Calculated properties

At the RPBE//rev-vdW-DF2 level, the loss of one H atom from adsorbed CHCH₂OH to the Ru(0001) surface, leaving CCH₂OH* and H* (remark: not checked against measurements) shows an energy of reaction with all species adsorbed separately of -0.48 eV.

According to r2SCAN+rVV10, the reaction MoOCl4 → MoCl4* + O* at a full inhibitor layer of 3-hexyne (bound by hexyne → C6H9* + ½ H2; 3.3 per nm²) on clean (110) facet of Mo (1.54 nm² periodic slab model) (remark: not checked against measurements) has a reaction energy with the products still adsorbed, referenced to the separated reactants of -2.66 eV.

At the RPBE//r2SCAN+rVV10 level, the etch step HBr(g) → Br (on 1 Ta) + H (on 1 C) (HBr breaking its H-Br bond) on bare (100) facet of TaC (in-plane supercell area: 1.29 nm2) (remark: not checked against measurements) shows a reaction energy with the separated reactants as the zero of energy of -0.85 eV.

According to ωB97M-V//r2SCAN+rVV10, the reaction hexyne → C6H10* (in which the surface's Si-Si bond parts; hexyne = 3-hexyne) on H-passivated Si(100)-2×1 with each dimer atom bonded to one H (1.18 nm² periodic slab model) (remark: not checked against measurements) has a reaction energy with the products still adsorbed, referenced to the separated reactants of -1.94 eV.

According to rev-vdW-DF2, the conversion of Ti(CH₃CH(CH₂)CH₃)I3* + H* to TiI₃* + CH₃CH(CH₃)CH₃* over the Al-terminated (110) surface of Al₃Ti (remark: this method puts whole depositions too far uphill) has an energy of reaction with all species adsorbed separately of -0.62 eV.

According to rev-vdW-DF2//r2SCAN+rVV10, the reaction O-H* + Ru(chd)(CO)3 → O-Ru(CO)3(chd·H)* (Ru(chd)(CO)3 = tricarbonyl(1,3-cyclohexadiene)ruthenium) at a full inhibitor layer of acetic acid (bound by AcOH + OH* → C2H3O2* + H2O; 3.4 per nm²), less one molecule per cell, on amorphous SiO₂ with 4.1 OH/nm² (1.45 nm² periodic slab model) (remark: not checked against measurements; one patch of a glass that a learned potential made; the slab has a lower form) has a reaction energy with the products still adsorbed, referenced to the separated reactants of 0.10 eV.

At the rev-vdW-DF2 level, the dissociation of adsorbed RhCl into adsorbed Rh and Cl on Rh(211) with 7.5 preadsorbed O atoms per nm² (periodic surface cell of 1.07 square nanometres) (remark: this method puts whole depositions too far uphill; the layer rearranges into a higher form than its reference, and a lower one may exist) shows an energy of reaction with all species adsorbed separately of 0.26 eV.

At the r2SCAN+rVV10//rev-vdW-DF2 level, the surface reaction AlHCl₂* → AlHCl* + Cl* on the Al-terminated γ-TiAl(110) surface (remark: this method puts whole depositions too far uphill; the slab's lower magnetic state isn't used) shows an energy of reaction with all species adsorbed separately of 0.35 eV.

At the rev-vdW-DF2//r2SCAN+rVV10 level, the reaction [CHO2]* + HfCp(NMe2)3 → NMe2* + [CHO2]Hf(C5H5)(NMe2)2* (HfCp(NMe2)3 = (cyclopentadienyl)tris(dimethylamido)hafnium) at a full inhibitor layer of HCOOH (bound by HCOOH → CHO2* + ½ H2; 6.7 per nm²) on clean (111) facet of Cu (1.48 nm² periodic slab model) (remark: not checked against measurements; a surface atom is drawn up, over an unknown barrier) shows a reaction energy with the products still adsorbed, referenced to the separated reactants of 0.01 eV.

According to HSE06-D3(BJ)//r2SCAN+rVV10, the etch step (*Ge)2GeF2 + F2(g) → (*Ge)GeF3 + *GeF (F2 breaking the Ge-Ge back bond; once the site has reacted with 1 HF) on hydrogen-passivated Ge(100)-2×1 surface with one hydrogen atom on each dimer atom (lateral cell size: 1.28 nm²) (remark: not checked against measurements) has a product energy minus the sum of the isolated reactant energies of -5.85 eV and a ΔE_rxn (separated reactants → product, best site found) of -6.07 eV.

According to RPBE//rev-vdW-DF2, *CH₃CH → *CH₂CH + *H on CoSi₂(111) (Si-terminated) (remark: not checked against measurements) has an energy of reaction with all species adsorbed separately of 0.13 eV.

According to rev-vdW-DF2, the elementary step Al(CH₃)₂Cl₂* → Al(CH₃)₂Cl* + Cl* at the Al/Sc-terminated (111) surface of Al₃Sc (remark: this method puts whole depositions too far uphill) has an energy of reaction with all species adsorbed separately of -0.38 eV.